According to r2SCAN+rVV10, K<sub>2</sub>Cu<sub>2</sub>Te<sub>5</sub> (Cmcm) has an average volume per atom of 29.0 A^3/atom.
At the r2SCAN+rVV10 level, Sc5Se8 (C2/m) shows an average volume per atom of 24.5 A^3/atom.